With r2SCAN+D3(BJ), we obtain for P replacing N (P_N) (site 1 of 4) in Al3InN4 [P21, no. 4] (1 in every 16 substituted) a calculated maximum bandgap in the neighbourhood of the Fermi energy of 2.614 eV and a calculated occupied-unoccupied gap of 2.614 eV. Calculations on a neutral Ba-on-In antisite defect (Ba_In) in BaInO3 [Pm-3m, no. 221] (35-atom simulation cell) with DFT-HSE06 yield a mean density of states in a window of roughly ±0.4 eV centred on EF of 0.308 states/eV per atom. Calculations on Cs replacing Rb (Cs_Rb) in Be2F5Rb [C2, no. 5] (x_Cs = 12.5%) with DFT-PBEsol yield a calculated maximum bandgap in the neighbourhood of the Fermi energy of 7.209 eV and a calculated occupied-unoccupied gap of 7.209 eV. With DFT-PBEsol, we obtain for the (010) facet of Cd4HgTe5 [Cm, no. 8] (slab thickness = 4.6 Å) an IP of 5.30 eV.